Computed values

formula, symmetry, case, method, result
(1 1 0)-oriented Ta₈Au surface, #139, 6.8 Å thick, r²SCAN+SOC, work function 4.8 eV
Ba₆O₅F, #12, -, optPBE-vdW, density of states within about 0.4 eV of the Fermi level 0.188 states/eV per atom
VCo₅, #65, -, MACE-MPA-0 (machine-learned potential), energy of formation -0.1 eV per atom
Hf₆CuTe₂, -, "(101̄0)-oriented slab, ca. 13 Å thick, in the ordered crystal's own setting, outermost Hf sites occupied by Zr", HISS, net moment 0.2 μB per atom
RaCd₂P₂, #164, -, r²SCAN+SOC, hole mass (harmonic mean over directions) 0.194 m_e
VHf₃NbC₅, -, "(010)-oriented slab, roughly 9 angstroms thick, using the ordered phase's crystallographic axes", WC, work function 3.7 eV
(112̄0)-oriented MgScIr₂Ga₂ surface, #164, 6.5 Å thick, GGA-PBEsol, work function 4.5 eV
Ca₂Cu₃Ga₂, #12, -, r²SCAN+SOC, density of states within about 0.4 eV of the Fermi level 0.426 states/eV per atom
Ba₃Au₄, #148, "copper atom occupying a gold lattice site (site 1 of 3), 1/16 substitution", PET-MAD-S 1.6 (machine-learned potential), substitution energy 1.6 eV
CoCu3, C2/m, -, MACE-MPA-0 (machine-learned potential), bulk modulus 145 GPa
Co₆HfZrTiSi₆, #42, -, r²SCAN+rVV10, calculated band gap 0.0 eV
(1 1 0)-oriented Mn₂Sn₃O₈ surface, #12, 10.5 Å thick, GGA-PBEsol, surface energy 1.0 J/m²
Fe₃CoPd₂Ni₆, #6, "neutral nickel antisite on the palladium site (next to 2 Co, 4 Fe, 4 Ni and 2 Pd), calculated in a cell of 24 atoms", HSEsol, density of states within about 0.4 eV of the Fermi level 0.218 states/eV per atom; spin polarisation near the Fermi level -12.61 %; net spin moment of the cell 34.95 μB; largest spin moment on one atom 3.555 μB
CoGa₄Al, #140, "neutral gallium antisite on the aluminum site, 24-site supercell, all Δμ = 0 relative to the elemental phases", PET-MAD-S 1.6 (machine-learned potential), defect formation energy 0.2 eV
α-TiAu, -, "silver atom occupying a gold lattice site, 1/16 substitution", HSE, density of states within about 0.4 eV of the Fermi level 0.384 states/eV per atom
TaMo7, R-3m, "(10-10) surface, 3.9 Å film", r²SCAN, surface energy 3.1 J/m²
Zr2TaSi2, P4/mbm, "(100) surface, 13.7 Å film", HSE, work function 3.7 eV
Mg2Ta2Ir3, R-3m, "Ag substituting for Ir (11-fold site), 1 in 12", GGA-PBEsol, substitution energy 2.3 eV
Au₅Al, -, "(101̄0)-oriented slab, approximately 13 Å in thickness, {11-20}-oriented in the parent hexagonal frame, copper in place of the outermost gold", HSE, density of states within about 0.2 eV of the Fermi level 0.308 states/eV per atom
Y₂Au₃AgGa₄, #115, "neutral gold antisite on the yttrium site, calculated in a cell of 30 atoms", r²SCAN, density of states within about 0.4 eV of the Fermi level 0.401 states/eV per atom
Mg5SeS3Te, Cm, -, PET-OMAD-S (machine-learned potential), energy of formation -1.3 eV per atom
(112̄0)-oriented MgPbSnSe₃ surface, #156, 6.2 Å thick, HISS, electron affinity 4.0 eV
(0 1 0)-oriented CsK₂Br₃ surface, #71, 6.9 Å thick, PBEsol+D3(BJ), ionization potential 5.8 eV
Ti₄N₃, #139, -, HSE, density of states within about 0.4 eV of the Fermi level 0.408 states/eV per atom